Simulation summary

hybrid DFT (HSE06) predicts that Rb2Te5 [#12] has a theoretical band gap of 0.92 eV.
hybrid DFT (HSE06) predicts that CaPbF6 (calcium hexafluoroplumbate) [#148] has a theoretical smallest direct gap of 5.971 eV.
r2SCAN+rVV10 gives Nb2InC (niobium indium carbide) [#166] a volume of 16.0 Å³/atom.
DD-RSH-CAM+SOC predicts that Lu4Cu4O4SSe3 [P4mm] (on the lattice of La4Cu4O4SSe3) has a theoretical smallest direct gap of 2.065 eV.
PBE0 predicts that BaCa2O6Se [#148] has a bulk modulus of 104 GPa.
DFT (PBEsol) gives Ca5MgSe6 [#8] (remark: doubtful) a hole mass (harmonic mean over directions) of 5.900 m_e.
DFT (PBEsol) predicts that Mg2HgZn2Se5 [R3m] has an elastic Debye temperature of 214.3 K.
PET-MAD-S 1.6 (machine-learned potential) gives RuIn3 [P42/mnm] a lowest optical phonon at the zone centre (negative if imaginary) of 56.56 cm⁻¹.
r2SCAN+rVV10 gives CoFe2Si [#12] a volume of 11.1 Å³/atom.
MACE-MPA-0 (machine-learned potential) predicts that AsBaISr [#160] (biaxially strained by +0.8% in the (11-20) plane) has a volume of 39.9 Å³/atom.
DFT (PBEsol) predicts that K3RbGe2As4 [Cm] (+1% uniaxial strain along [100]) (remark: doubtful) has a static dielectric constant of 12.4.
DFT (PBEsol) predicts that Ba2Au4ZnGaIn2 [C222] has a volume of 24.0 Å³/atom.